First-principles data

HSE06, intrinsic part, bands filled at 300 K run on titanium arsenide (TiAs) (space group P6_3/mmc) (remark: two meshes differ by 9) finished: spin Hall conductivity in HSE06 with the spin along its own flow = 11 ħ/e S/cm
DFT (r2SCAN) run on Zr2Co3Ge4 (space group Cmce), (101) surface finished: work function = 4.31 eV
r²SCAN+U with the gap of HSE06, with independent particles run on sodium manganese oxide (Na2Mn3O7) (space group P-1) finished: film's extinction coefficient k at 193 nm = 1.41, film's refractive index n at 193 nm = 1.89
r²SCANh run on cesium titanium oxide (Cs2Ti5O11) (space group C2/m) finished: theoretical band gap = 4.24 eV
r²SCAN+rVV10 run on stannite-type Cu2ZnSiTe4 finished: lowest optical vibration at Γ = 55 cm⁻¹, highest vibration at Γ, with the longitudinal shift = 358 cm⁻¹
DFT (r2SCAN) run on NaMgBO3 (space group Pmmn), NSP calculation finished: theoretical least direct gap = 4.05 eV
the Boltzmann equation for a metal (r²SCAN, scaled by Ziman's formula, with PBEsol's spin-orbit correction) run on La5GeTe4 (space group I4/m) finished: phonon-limited resistivity at 77 K by Ziman's formula in r2SCAN, with any correction for spin-orbit coupling = 5.83 μΩ cm
DD-r²SCANH with spin-orbit coupling run on magnesium niobium nitride (Mg2NbN3) (space group P2_1/c) finished: excess of the least direct gap over the band gap by DD-r2SCANH = 0.00 eV
AMSET without the carriers' screening of phonons (r²SCAN's bands fitted to HSE06's, with spin-orbit coupling) run on bismuth iridium sulfide (BiIrS) (space group P2_13) finished: share of polar phonons in the pure crystal's scattering of holes at 600 K = 93 %, ratio of the best axis's peak power factor with holes at 600 K by AMSET to the worst axis's at that doping = 1.0, peak power factor with holes at 600 K by AMSET along the best axis = 53.6 μW/(cm K²), conductivity with 10¹⁹ holes per cm³ at 600 K by AMSET = 118 S/cm, mobility with 10¹⁹ holes per cm³ at 600 K by AMSET = 74 cm²/(V s)
r²SCAN+rVV10, with independent particles run on CsHg3Bi (space group I4mm) finished: film's extinction coefficient k at 193 nm = 1.41, film's refractive index n at 193 nm = 0.88, thickness for an optical density of 3 at 193 nm = 81 nm
G0W0 from r²SCAN run on In3GaBi4 (space group P-43m) finished: lifetime of electrons at 2 eV by G0W0 = 9.1 fs, inelastic mean free path of electrons at 2 eV by G0W0 = 5.6 nm, inelastic mean free path of electrons at 5 eV by G0W0 = 1.32 nm, lifetime of holes at 2 eV by G0W0 = 3.9 fs, inelastic mean free path of holes at 2 eV by G0W0 = 2.2 nm
DFT (r2SCAN) run on Fe3Ni12Zn (space group P4/mmm) finished: magnetic moment = 1.07 μB/atom
DFT (r2SCAN) run on Ag2HgSnTe2S2(001) slab (space group C2) finished: surface energy = 0.25 J/m2
DFT (r2SCAN) run on diamond cubic Si (space group Fd-3m), temperature: 600 finished: lattice thermal conductivity in its best direction at 600 K by the Boltzmann equation in r2SCAN = 67.38 W/(m K), mean lattice thermal conductivity with one isotope of each element at 600 K by the Boltzmann equation in r2SCAN = 68.98 W/(m K), share of the heat-carrying phonons' scattering that is by four-phonon collisions at 600 K by the Boltzmann equation in r2SCAN = 14.7 %, free path beyond which half of the heat is carried at 600 K by the Boltzmann equation in r2SCAN = 138.9 nm, lattice thermal conductivity along a at 600 K by the Boltzmann equation in r2SCAN = 67.38 W/(m K), lattice thermal conductivity along b at 600 K by the Boltzmann equation in r2SCAN = 67.38 W/(m K)
DFT (r2SCAN) run on Nb2VC2 (space group R-3m), (01-18) surface finished: work function = 3.73 eV
hybrid DFT (HSE06) run on CuAu-ordered CuInS2 finished: magnetic moment = 0.00 μB/atom
DFT (r2SCAN) run on Co-Pd compound Co3Pd8 (space group C2/m), (010) face finished: work function = 4.87 eV
DFT (r2SCAN) run on bismuth magnesium oxide (Bi4MgO9) (space group P2/c) finished: formation energy = -1.30 eV/atom
Meep, on r²SCAN run on bismuth vanadium oxide (Bi6VO12) (space group R-3) finished: wire-grid extinction ratio at 365 nm = 8.7 dB, wire-grid transmittance at 365 nm = 81 %
Boltzmann equation in the hybrid HSE06 run on rubidium palladium phosphide (Rb2PdP2) (space group Cmcm) finished: share of the lattice thermal conductivity that is tunnelling between modes at 300 K by the Boltzmann equation in HSE06 = 12.79 %, ratio of the best direction's lattice thermal conductivity to the worst's at 300 K by the Boltzmann equation in HSE06 = 2.17, lattice thermal conductivity in its worst direction at 300 K by the Boltzmann equation in HSE06 = 0.56 W/(m K), mean width of the phonons, as a share of their frequency, at 300 K by the Boltzmann equation in HSE06 = 3.43 %, mean lattice thermal conductivity in HSE06 at 300 K = 0.838 W/(m K)
DFT (r2SCAN) run on Cu-Ag compound Cu3Ag (space group P4/nmm) finished: root-mean-square Fermi velocity = 11.39 10⁵ m/s, plasma frequency along a = 8.73 eV, plasma frequency along b = 8.73 eV, plasma frequency along c = 8.38 eV
DFT (r2SCAN) run on cubic LaAlO3 (space group Pm-3m) finished: static dielectric constant = 32.1 [experimental value: LaAlO3 (rhombohedral, R-3c): static permittivity = 23.7 (polycrystal, orientational average, capacitance)]
hybrid DFT (HSE06) run on zircon-type NdVO4 (remark: 4f levels left out) finished: theoretical band gap = 4.52 eV [experimental value: optical gap = 3.72 eV (zircon, single crystal, 298 K, direct, from Urbach-edge fit, optical absorption)]
r²SCAN+rVV10 run on mercury beryllium telluride (HgBeTe2) (space group I-42d) finished: magnetic moment = 0.00 μB/atom
DFT (r2SCAN) run on α-Ti3SiC2 finished: resistivity at 300 K = 18.8 μΩ cm [experimental value: resistivity = 22 μΩ cm]
r²SCAN+rVV10, for the best-conducting or the mean polarisation run on Fe4Ir (space group I4/m) (remark: above a zero of ε1 at 2.73 eV that is too damped to count) finished: energy of the lowest plasmon for the best-conducting or the mean polarisation = 14.90 eV
r²SCAN+rVV10 run on strontium bismuth oxide (SrBi2O4) (space group C2/m) finished: shear modulus = 21 GPa, Young's modulus = 51 GPa
phonons alone in r²SCAN, at 300 K run on Mg-Zr compound MgZr3 (space group Cmcm) finished: mean free path of electrons at 300 K in r2SCAN, with any correction for spin-orbit coupling = 1.1 nm, phonon-limited resistivity at 300 K = 155.37 μΩ cm
r²SCAN+U run on strontium molybdenum oxide (Sr2Mo3O8) (space group P6_3mc), (11-20) face finished: surface energy = 0.75 J/m2
hybrid DFT (HSE06) run on BaAgBiSe3 (space group Cmcm) finished: formation energy = -0.99 eV/atom
DFT (r2SCAN) run on yttrium copper phosphide (YCu2P2) (space group P-3m1) finished: volume = 16.8 Å³/atom
r²SCAN+rVV10 run on Hg-In-Bi compound Hg2InBi5 (space group Cm), (22-1) face finished: surface energy = 0.46 J/m2